DFT results

formula  symmetry  case  method  calculated energy of the lowest unoccupied state relative to the highest occupied state [eV]
monoclinic SnSi3Ge4  Cm  C_Ge (site 3 of 4), 25% C doping  GFN1-xTB (tight binding)  0.000